Simulation summary

When polar o-HfO₂ (010) (bulk Pmn2_1, free-standing slab, 2 cation layers) (pristine surface, indexed using lattice parameters 3.4, 5.1 and 3.8 Å) is calculated with r²SCAN on r²SCAN+rVV10 geometries (remark: not checked against measurements), the surface energy (mean of both faces) is 0.9 J/m², the energy difference E − Em (m: bulk monoclinic P21/c phase) is 854.2 meV per cation, the E_rel of the parent crystal (reference: bulk monoclinic P21/c) is 125.0 meV per cation and the absolute value of the vacuum-level discontinuity across the film is 0.00 eV.